Task: estimate the r2SCAN meta-GGA result for the Sr13Al6Si8O (010) surface (#12) (top layer Sr13Al6Si8O, then Sr13Al6Si8O).
Answer: E_surf 0.9 J m-2

Task: estimate the r2SCAN+rVV10 result for the (100) surface of NaAlTe2 (I4/mcm) (ending in Te over NaAl).
Answer: E_surf 0.3 J m-2

Q: What does r2SCAN meta-GGA give for the melilite-type Na2ZnV2O7 (001) surface (top layer 2 Na, then 2 O)?
A: The E_surf is 0.3 J m-2.

Q: What does r2SCAN meta-GGA give for the HgBeS2 (010) surface (#33) (top layer S, then HgBe)?
A: The E_surf is 0.4 J m-2.

Task: estimate the r2SCAN+rVV10 result for the CsCu2Sc3Te6 (20-1) surface (#12) (top layer half a layer of Cs, then Te).
Answer: E_surf 0.4 J m-2

Task: estimate the r2SCAN meta-GGA result for the lead titanate (010) surface (#13) (top layer Pb, then 2 O and Ti).
Answer: E_surf 0.5 J m-2

Task: estimate the r2SCAN meta-GGA result for the (10-10) surface of Ni3Sn-type La3Al (P63/mmc) (ending in 2 La over Al).
Answer: E_surf 0.8 J m-2

Task: estimate the r2SCAN meta-GGA result for the CaBiO2F (100) surface (#11) (top layer F, then CaBi).
Answer: E_surf 0.4 J m-2